Computed values

crystal	space group	system	functional	surface energy [J/m2]
Al₂AsSb	R3m	(11-20) surface, 8.4 Å thick	PBEsol	0.6